{"formula": "Sc2SiSe", "sg": "Cmcm", "case": "(001)-oriented surface, film thickness 7.4 Å", "xc": "r2SCAN+SOC", "remark": "doubtful: the average over energy may be far from the value at the Fermi level itself, and can even change the other way", "density of states within about 0.2 eV of the Fermi level [states/eV per atom]": 0.673}
{"formula": "Mg4Pt5Al", "sg": "P4/mmm", "case": "(110)-oriented surface, film thickness 8.3 Å", "xc": "r2SCAN+SOC", "work function [eV]": 4.25}